Crystal	Space group	Theory	Cell volume per atom [Å^3/atom]
Sr2NiPtO6	P-3m1	PBEsol	12.9
ordered Ta0.5Nb0.5Al3	Amm2	r2SCAN	15.7
AlB3N4	Amm2	N12	7.1
TiSn2S4Se2	C2/m	r²SCAN+rVV10	23.1